Simulation summary

Crystal	Space group	System	Theory	Remark	Result
overlayer of N adatoms on the Al/Cu-terminated θ-phase CuAl₂(101) surface	-	A = 1.41 nm²	RPBE//rev-vdW-DF2	not checked against measurements; the surface itself rearranges; may be far too high, as forms that rebuild the surface were set aside	E_f per adsorbate at 10.7 nm⁻² (average, referenced to N₂(g)) -0.50 eV; E_f per adsorbate at 11.4 nm⁻² (average, referenced to N₂(g)) -0.46 eV; E_f per adsorbate at 12.1 nm⁻² (average, referenced to N₂(g)) -0.46 eV
a-InGaZnO (In:Ga:Zn = 2:1:3)	-	Zn atom (bonded to 4 O; 3.10 Å from the defect) at interstitial H (charge +1; as a hydroxyl; nearest metals Ga at 2.5 Å, In at 2.5 Å, Ga at 2.8 Å, Zn at 2.9 Å and In at 2.9 Å)	LAK on r2SCAN geometries	such values missed their lab check; a learned potential made the glass	⁶⁷Zn C_Q 12.5 MHz
Mg3CdTe4	P-43m	Zr on Cd's site, an ordered alloy	r2SCAN+rVV10 with HSE06 band edges	a further charge may be stable	maximum stable charge state 2 e; minimum stable charge q_min 0.00 e
N3≡Ga• dangling bond near the SiO₂/GaN polar-face interfaces	-	0.7 Å into the GaN from interface 1, the Ga face, (0001), of GaN against SiO2, total charge 0, reaction: among the atoms of Ga-F + H2O, a step that breaks Ga-O, Ga-F and O-H and forms Ga-O, Ga-O and F-H	HISS	one path at one site in one model; a more direct path may be much lower; an end point may not be fully relaxed; may include a change elsewhere in the stack; not checked against measurements	ΔE‡ (forward) 1.61 eV; reverse barrier 0.04 eV
O vacancy near the interface of orthorhombic HfO₂(100) on amorphous SiO₂	-	0.3 Å into the orthorhombic HfO2 from interface 1, total charge +2, reaction: H in the O vacancy + H on a nearby anion → the vacancy + H2	r2SCAN	one path at one site in one model; an end point may not be fully relaxed; more than one step, with one saddle converged; the path dips below its end; only H's modes are counted, with one too many at the saddle; not checked against measurements	ZPE correction to Ea,fwd with ordinary hydrogen (protium) -0.016 eV; ZPE correction to the forward barrier (D) -0.012 eV; change in reverse barrier height due to zero-point energy, H case 0.107 eV; ZPE correction to the reverse activation energy (D) 0.075 eV; zero-point energy of the products minus that of the reactants, with hydrogen -0.123 eV; ZPE correction to the reaction energy (D) -0.087 eV
[WO₄]²⁻(aq) + C₂H₆O₂(aq) ⇌ [WO₃(C₂H₄O₂)(H₂O)]²⁻(aq)	-	ligand, in any protonation state: ethylene glycol	r2SCAN-D4/SMD//B3LYP-D4 with no outer waters	not checked against measurements, and ωB97M-V/SMD's mean absolute error on binding constants is 9.3 log units	log K value for the reaction at 25 °C -5.1
added Na atom in a-W₃₆Si₁₄N₅₀	-	largest interstitial voids as initial sites, relaxed, arithmetic mean over sites	RPBE on r2SCAN geometries	the same calculation in r2SCAN missed its lab check; a learned potential made the glass; the glass settled further at some sites; single hops understate the barrier to diffusion	single-hop diffusion barrier, easiest hop 2.08 eV; dissolution energy at the saddle point of the lowest-barrier hop, relative to bulk Na 1.41 eV
perovskite SrZrO3 with 1 Al for Zr and 1 F for O in 8 formula units	-	lowest arrangement found, stress-free, space group P1, pseudocubic axes a ≤ b ≤ c, single domain at 0 K and fixed strain	LDA	the same calculation in r2SCAN+rVV10 missed its lab check; the cell is polar, so this may be a frozen ferroelectric's response	average total (electronic + ionic) dielectric constant 31.9; static κ along the a axis 30.2; static εr along b 29.8; static permittivity parallel to the c axis 35.5
diamond cubic Si	-	substitutional gold atom neighboring chromium at an interstitial site, 0 charge state, S = 3/2, near-C3v symmetry	HSE06	may be spin-contaminated; sensitive to the k-mesh	total gold spin population -0.22 electrons; total chromium spin population 3.73 electrons; total silicon spin population -0.51 electrons
amorphous InGaZnO4 (cooled at 3 K/ps)	-	random atom, defect-free	HSE06 ΔSCF on r2SCAN geometries	not checked against measurements; a learned potential made the glass	average O 1s binding energy shift of 64 sites with respect to the O average in the defect-free film 0.01 eV; shift in O 1s core-electron binding energy (ΔCEBE) from the O average of the film without defects, minimum of 64 sites -0.84 eV; maximum ΔEB(O 1s) over 64 sites, referenced to the mean for O in the defect-free film 0.99 eV; 1-sigma scatter of the oxygen 1s core-electron binding energy shift (ΔCEBE) across 64 sites 0.43 eV; ΔBE(O 1s) vs. the defect-free film's O mean, avg. of the 8 sites bonded to 2 Ga + 1 Zn 0.27 eV
(101)-oriented alpha-cristobalite SiO₂ with 4.9 Q3 Si-OH surface sites per nm²	-	band of the skeletal bend at CH bonded to two C and Ir (mixed with the antisymmetric Ir-C stretch of CH bonded to two C and Ir; the 2nd highest in wavenumber of 4 such; 2 modes per cell) at the reacting site after the step O-H* + Ir(MeCp)(chd) → O-Ir(chd)* + MeCpH (chd = 1,3-cyclohexadiene), simulation cell of 1.6 nm²	r2SCAN+rVV10	not checked against measurements; the product may have lower forms; less sure, as it couples to atoms that were held	IR band intensity per simulation cell (electric field along the surface normal) 0.2 km/mol
baddeleyite-type HfO₂	-	scandium-for-hafnium substitution neighboring a scandium-for-hafnium substitution, charge -1, spin 1/2, about C1 symmetry, nucleus: Hf with 7 O at 2.04 to 2.23 Å, 2.21 Å from the atom with the most spin	DD-PBE0 on HSE06 geometries	this charge is never the stable one; the isotropic part lacks core polarization	¹⁷⁷Hf Fermi contact hyperfine interaction -16.0 MHz; ¹⁷⁷Hf anisotropic hyperfine parameter b (A∥ = a + 2b) -0.69 MHz
CH₂C(CH₂)NH₂ on Al-terminated NiAl(100)	-	-	RPBE//rev-vdW-DF2	the same calculation in rev-vdW-DF2 missed its lab check	formation energy E_f with respect to gaseous CH₄, NH₃ and H₂ 2.59 eV
In vacancy near the Al₂O₃/InP(001) interface with In termination	-	interface 1, upper (001) surface of InP, cation-terminated, adjoining Al₂O₃: site 6.5 Å within InP, bonded to 4 P	HISS	one site in one model; the defect moves or rebonds away from this site; the same calculation in HSE06 missed its lab check	spacing of the (q/q−1) and (q+1/q) charge transition levels, U_eff = ε(q/q−1) − ε(q+1/q), at q = -1 -0.74 eV; spacing of the (q/q−1) and (q+1/q) charge transition levels, U_eff = ε(q/q−1) − ε(q+1/q), at q = -2 0.48 eV
Cu_3/IrO₂(110) (clean surface)	-	putative global minimum, unreacted with the surface	r2SCAN+rVV10	this method missed its lab check; the thin slab distorts	formation energy per atom relative to the bulk metal 0.41 eV; average binding energy per atom of the supported cluster, free-atom reference (positive = bound) 3.73 eV
w-AlN	-	titanium-for-aluminum substitution neighboring an yttrium-for-aluminum substitution, charge 0, spin 1/2, about Cs symmetry, nucleus: Ti with 4 N at 1.96 to 2.05 Å, part of the defect and with the most spin	HSE06	transition-metal guests' couplings missed their lab check; much of the isotropic part may be the PAW potential's error; the orbital term is left out, and may be large	⁴⁷Ti Fermi contact term a_iso 35.1 MHz
TiAl₃	I4/mmm, tetragonal	rhodium-for-aluminum substitution, lowest-energy inequivalent site	optB86b-vdW on r2SCAN geometries	not checked against measurements	heat of solution of rhodium (references: bulk Rh and bulk Al) -0.20 eV
freestanding (110)-oriented rutile TiO₂ (P42/mnm) film 6 cation layers thick	-	2×1 in-plane supercell, bare slab, 1 Ta replacing Ti plus 1 N replacing O in a 38 Å² cell, dopants in the film's middle layers	PBEsol on r2SCAN+rVV10 geometries	not checked against measurements	solution energy (taking up monoclinic TaON and giving off rutile TiO2) 0.680 eV per Ta; magnitude of the dopant-induced change in the vacuum potential step across the slab 0.13 eV
initially bare rutile SnO2(110), after replacing 3.1 O per nm² by 2 F each	-	1.29 nm² cell	r2SCAN+rVV10	sensitive to the slab's thickness	mean Bader charge of added F bonded to 2 Sn -0.73 e; d_F-Sn (avg.), added F bound to 2 Sn 2.088 Å
the first intermediate in the aqueous cleavage of the Si-O bond of SiF3-OSi(OH)3 (a cluster model of SiO2) by water	-	1 further explicit water, in pure water, associative path; at this point: adduct	B3LYP-D4/C-PCM	-	silicon–oxygen separation along the bond to the leaving group 1.627 Å
zinc-blende ZnS	F-43m	interstitial H, net spin 1 μB at charge 0 and 0 μB at charge -1	HISS + one-dimensional multiphonon theory with HSE06 coupling	one charge is never the lowest (negative U); such values missed their lab check badly, and real capture can be far faster	direct non-radiative multiphonon capture cross-section for electrons at 300 K, defect initially in charge state 0 7.4e-19 cm²
TiN	Fm3̄m, cubic	vacancy-mediated rhodium diffusion, substitutional on the Ti site, paired with a Ti vacancy, chemical potentials limited by the elemental phases or spontaneous vacancy formation, competing compounds neglected	optB86b-vdW on r2SCAN geometries	the same calculation in r2SCAN missed its lab check; diffusion in real samples may be far faster	activation energy of diffusion with equilibrium vacancies, Ti-rich 5.12 eV; activation energy of diffusion with equilibrium vacancies, N-rich 2.60 eV
SiH2I adsorbed on Si-terminated IrSi(011) (axes b < a < c) precovered with 4.4 PF3 per nm²	-	1.57 nm² cell	rev-vdW-DF2	an adsorbed state may be short-lived	shortest Si_ads–Si_surf distance 2.41 Å; shortest adsorbate-to-substrate H–Si bond distance 1.81 Å; largest Si-H bond length inside the adsorbate 1.61 Å; length of the Si–I bond in the adsorbed state 2.49 Å
gas-phase dissociation SbCl3(PMe3) → SbCl2(PMe3) + Cl	-	-	B2GP-PLYP-D3(BJ)//ωB97X-D3(BJ)	not checked against measurements	BDE(0 K) 3.32 eV